Simulation summary

Crystal	Functional	Hardness (Vickers, empirical estimate) [GPa]	Polycrystalline longitudinal elastic wave velocity v<sub>l</sub> [km s⁻¹]	S-wave velocity of the polycrystalline material [km s⁻¹]	Debye temperature Θ<sub>D</sub> from the average sound velocity [K]	experiment
GaSb	DFT-PBEsol	4.610	4.047	2.341	253.2	Knoop hardness = 450 kgf/mm² (300 K), longitudinal speed of sound = 4.26 km/s (298 K), transverse speed of sound = 2.52 km/s, Debye temperature = 265 K